First-principles data

We ran HSE on Sc(Al)–N(i) in w-AlN (charge +2, spin 1/2, about Cs symmetry, nucleus: N with 4 Al at 1.83 to 1.91 Å, 2.91 Å from the atom with the most spin, mean of 2 alike) and found that its isotropic hyperfine parameter A_iso of ¹⁴N is 2.11 MHz, its dipolar hyperfine coupling T of ¹⁴N (A∥ = A_iso + 2T) is 0.66 MHz, its quadrupolar coupling constant CQ for nitrogen-14 is 0.29 MHz, its ηQ is 0.76, its Voronoi atomic spin population ρ is 0.010 electrons and its s contribution to the site's PAW-sphere spin magnetisation is 0.001 electrons.